Simulation summary

formula  system  method  Wiberg bond index of the Al–As bond to the leaving group  IAO partial charge of the central Al [e]  IAO partial charge of the leaving arsenic atom [e]
first reaction intermediate formed when H3PO4 breaks the Al-As bond of AlCl2(H2O)-AsH2 (a model cluster for AlAs) in water  3 further explicit waters, etchant at 1 mol/L, a path on which the metal first binds the new group; at this point: with the bond whole and no new group other than water on the metal  ωB97M-V/SMD//B3LYP-D4  0.44  1.10  0.28